According to HSE06 hybrid DFT, CuNb2Sb3 in P-4m2 (+1.5% uniaxial strain along [001], other dimensions held) (remark: without LO-TO splitting) has a highest zone-center phonon of 222 cm-1.

At the PET-OMat-S (machine-learned potential) level, Sn$_{2}$Au in Pnnm, no. 58 (biaxially strained by +4.5% in the (010) plane) (remark: doubtful: it relaxed to a cell whose proportions differ from the given one's by over 8%; without LO-TO splitting) shows a highest zone-center phonon of 138 cm-1.

At the DFT (PBEsol) level, Al$_{2}$GaN$_{3}$ in Imm2, no. 44 (under 3 GPa pressure) (remark: without LO-TO splitting) shows a highest zone-center phonon of 730 cm-1.

According to MACE-MPA-0 (machine-learned potential), CdZnOS in P4/nmm (remark: without LO-TO splitting) has a highest zone-center phonon of 510 cm-1.

According to DFT-LDA, Zn4S2SeTe in I-4 (remark: without LO-TO splitting) has a highest zone-center phonon of 321 cm-1.

According to DFT (PBEsol), Al$_{2}$GaInO$_{6}$ in R$\bar{3}$, no. 148 (remark: without LO-TO splitting) has a highest zone-center phonon of 686 cm-1.

According to DFT (PBEsol), Cd$_{4}$MgTe$_{5}$ in I$\bar{4}$m2, no. 119 (remark: without LO-TO splitting) has a highest zone-center phonon of 266 cm-1.

According to r2SCAN meta-GGA, perovskite KTO (+1% axial strain in the [110] direction) (remark: without LO-TO splitting) has a highest zone-center phonon of 534 cm-1. When unstrained KTaO3 (cubic perovskite, Pm-3m) is measured, the highest zone-centre phonon is 838 cm⁻¹ (295 K, infrared reflectance).

At the r2SCAN meta-GGA level, cubic spinel cadmium indate (biaxially strained by +1.2% in the (111) plane) (remark: without LO-TO splitting) shows a highest zone-center phonon of 590 cm-1.

At the r2SCAN meta-GGA level, SbSAt in P2$_{1}$/m, no. 11 (remark: without LO-TO splitting) shows a highest zone-center phonon of 302 cm-1.

At the DFT (PBEsol) level, ZrHfN$_{2}$ in P6$_{3}$/mmc, no. 194 (remark: without LO-TO splitting) shows a highest zone-center phonon of 587 cm-1.

At the SevenNet-l3i5 (machine-learned potential) level, AgLuO in P4/nmm, no. 129 (remark: without LO-TO splitting) shows a highest zone-center phonon of 486 cm-1.